Computed values

We ran PET-MAD-S 1.6 (machine-learned potential) on Mg4TeO3 (space group P63mc) (remark: doubtful: the cell and its end members may not have kept one structure) and found that its enthalpy of mixing ΔH_mix from the P63mc end members MgTe and MgO is 250.2 meV per atom.